{"formula": "gaseous TiCl3(hmds)", "case": "name: (bis(trimethylsilyl)amido)trichlorotitanium", "xc": "ωB97X-D3(BJ)", "largest Cl-Ti-N angle [degrees]": 112}